* A15 tungsten, +1% uniaxial strain along [110]: DFT-r2SCAN (remark: without LO-TO splitting) highest optical phonon frequency at Γ 249 cm-1
* Ga5N2As2Sb (R3m), -1% biaxial strain in the (0001) plane: DFT-PBEsol (remark: doubtful: differences from other cells or methods may come from unequal k-meshes, smearings or other settings; without LO-TO splitting) highest optical phonon frequency at Γ 591 cm-1